We ran HSE06 on Al₂GaHf [F222, #22] (remark: doubtful: it includes the strain energy of another functional's geometry) and found that its energy of mixing from HfGa3 and HfAl3 in the I4/mmm structure is 5.545 meV/atom.